Computed values

Task: estimate the transition-state theory on rev-vdW-DF2//r2SCAN+rVV10 result for the reaction Mo(CO)6 → Mo(CO)5* + CO at a full inhibitor layer of isopropanol (bound by iPrOH + OH* → C3H7O* + H2O; 3.6 per nm²) on amorphous Al2O3 with 7.2 OH per nm² (1.11 nm² cell, gas at 10 Pa) (remark: not checked against measurements; a surface atom is drawn up, over an unknown barrier; from a constrained structure, not a true saddle; one patch of a glass that a learned potential made; the slab has a lower form; with estimated vibrations).
Answer: log10 of the rate constant of the reaction from the adsorbed state in s⁻¹ (250 °C) -30.4